crystal, symmetry, case, theory, remark, result
TiCaK₂O₄, No. 25, -, vdW-DF-C09, doubtful, CBM effective mass 1.08 m0
Ta₄GeC₃, No. 215, uniaxial strain ∥ [001]: +1.5%, DFT (r2SCAN), without LO-TO splitting, maximum zone-center phonon frequency (no LO-TO splitting) 668 cm⁻¹
CdIn2Se4, P-42m, -3.6% uniaxial strain along [100], DFT (PBEsol), doubtful, static dielectric constant ε_0 11.8
YC₃O₆H₃, No. 160, cell parameters taken from NdC₃O₆H₃, DFT (r2SCAN), -, calculated smallest direct gap 4.493 eV